First-principles data

Pd5Ni7, (100) film, about 12 Å thick ({10-12} on the underlying hexagonal axes), with Pt for the outermost Pd by PBEsol -> mean nearest-neighbor separation 2.492 angstrom, geometric thickness (center to center of the outermost atoms) 10.27 angstrom, substituent–host NN distance in the slab 2.506 angstrom
ZrHf5C3N3 [Amm2, no. 38], neutral C vacancy (VC) (next to 6 Hf), 24-atom supercell, referenced to the pure elements by HSE06 (remark: doubtful: it includes the strain energy of another functional's geometry) -> E_f 1.98 eV
strontium magnesium tin nitride (SrMg3SnN4) [Cm, no. 8], neutral N vacancy (VN) (site 4 of 4), 27 atoms/cell by MS0 -> calculated widest gap in the density of states around EF 1.272 eV, calculated gap between the highest occupied and lowest unoccupied levels 0.247 eV
BaPtSn3 intermetallic [I4mm, no. 107] by optB88-vdW -> electronic DOS in a window of about ±0.4 eV centered on the Fermi energy 0.348 states/eV per atom
niobium molybdenum selenide (NbMoSe4) [Pmma, no. 51] by r²SCAN+D3(BJ) -> lattice constant a 12.85 angstrom, b 3.382 angstrom, unit-cell edge length c 5.860 angstrom, volumetric mass density 6.584 g/cm3, mean nearest-neighbor separation 2.545 angstrom, average nearest-neighbor distance around Mo (CN = 6) 2.543 angstrom
zirconium niobium oxide (ZrNb3O6) [R-3, no. 148], substitutional Hf impurity at the Nb site (HfNb), 1/12 substitution by PBEsol -> calculated gap between the highest occupied and lowest unoccupied levels 0.110 eV
MgCd2HgS4 [Pm], Bi substituting for Mg, 1 in 4 by r2SCAN -> lattice constant a 6.788 angstrom, b 4.234 angstrom, unit-cell edge length c 7.131 angstrom, mean distance between the dopant and its 4 nearest neighbours 2.715 angstrom, relative change in mean atomic volume 3.119 %
Mo2Co3Rh3 intermetallic [Pm, no. 6] by PBEsol -> V/N 12.6 Å³ per atom